Simulation summary

Task: estimate the r²SCAN result for neutral V_Cd (site 3 of 4) in Cd4Zn3Te7 (space group Imm2, no. 44) (28-atom supercell, elemental reference states).
Answer: E_f 2.82 eV

Task: estimate the r²SCAN result for neutral V_S (site 6 of 6) in ordered Cd0.875Hg0.125S0.75Te0.25 (space group P3m1, no. 156) (48-atom supercell, elemental reference states).
Answer: E_f 2.36 eV

Task: estimate the r2SCAN+D3(BJ)-ATM result for neutral V_N (site 6 of 8) in Zn3In2Ge3N8 (space group Pm, no. 6) (32-atom supercell, elemental reference states) (remark: doubtful: it includes the strain energy of another functional's geometry).
Answer: E_f 2.02 eV

Q: What does GGA-PBEsol give for neutral V_Al in Ruddlesden-Popper SrGd2Al2O7 (48-atom supercell, elemental reference states)?
A: The E_f is 12.00 eV.